A missing N atom in beta-Si₃N₄ (N site, CN = 3 (Si), d_avg = 1.73 Å, M = 0 μB (q = +3), 1 μB (q = +2)) was studied in HSE06 (remark: one charge is never the lowest (negative U); from an extrapolated curve; such barriers missed their lab check, and real ones can be far lower), where its classical electron capture barrier at charge +3 from the configuration coordinate diagram equals 1.02 eV.
Ti in an interstitial position in monoclinic HfO₂ (total magnetization (μB): 1 for q = +3, 0 for q = +2) was studied in HISS (remark: the spin is unsure; a lower electronic state was found; such barriers missed their lab check, and real ones can be far lower), where its classical electron capture barrier at charge +3 from the configuration coordinate diagram equals 0.79 eV and its Marcus barrier for electron capture in charge state +3 equals 0.70 eV.
Au in an interstitial position in 4H-SiC (total spin moment of 1 μB in the +2 charge state and 0 μB in the +1 charge state, with a metastable structure in the +1 charge state) was studied in r2SCAN (remark: such barriers missed their lab check, and real ones can be far lower), where its ΔE_b for hole capture, q = +1 (classical, from potential energy curves along the configuration coordinate) equals 0.01 eV and its Marcus activation energy for hole capture by the defect in charge state +1 equals 0.01 eV.
Within HISS, Fe on Si's site in α-quartz SiO2 (P3221) (net spin 4 μB at charge 0 and 5 μB at charge -1, in a metastable form at charge -1) (remark: from an extrapolated curve; such barriers missed their lab check, and real ones can be far lower) is found to have a ΔE_b for hole capture, q = -1 (classical, from potential energy curves along the configuration coordinate) of 0.44 eV.
Co on Ge's site in diamond-cubic Ge (Fd-3m) (net spin 0 μB at charge +1 and 1 μB at charge 0) was studied in HISS (remark: may be a broken-symmetry spin state; one charge would lose its carrier to a band; this level is far from its measurements; such barriers missed their lab check, and real ones can be far lower), where its ΔE_b for hole capture, q = 0 (classical, from potential energy curves along the configuration coordinate) equals 0.18 eV and its Marcus activation energy for hole capture by the defect in charge state 0 equals 0.18 eV.
Within r2SCAN, a Sr atom occupying a Ga lattice site in GaN (total magnetization (μB): 1 for q = 0, 0 for q = -1) (remark: such barriers missed their lab check, and real ones can be far lower) is found to have a classical electron capture barrier at charge 0 from the configuration coordinate diagram of 0.99 eV, a Marcus barrier for electron capture in charge state 0 of 1.84 eV and a Marcus activation energy for hole capture by the defect in charge state -1 of 0.00 eV.
A Re atom occupying a Ga lattice site in InGaZnO₄ (P2/m) (ordered cations, spin moment of 0 μB in the +4 charge state and 1 μB in the +3 charge state) was studied in r2SCAN (remark: one charge would lose its carrier to a band; from an extrapolated curve; such barriers missed their lab check, and real ones can be far lower), where its classical electron capture barrier at charge +4 from the configuration coordinate diagram equals 0.36 eV.
Within HSE06, the vacancy–H complex (v_O–Hᵢ) in bixbyite In₂O₃ (Ia3̄) (total spin moment of 1 μB in the +2 charge state and 0 μB in the +1 charge state, with a metastable structure in the +1 charge state) (remark: one charge is never the lowest (negative U); the pair isn't bound at some charges; from an extrapolated curve; such barriers missed their lab check, and real ones can be far lower) is found to have a classical electron capture barrier at charge +2 from the configuration coordinate diagram of 0.03 eV and a Marcus barrier for electron capture in charge state +2 of 0.04 eV.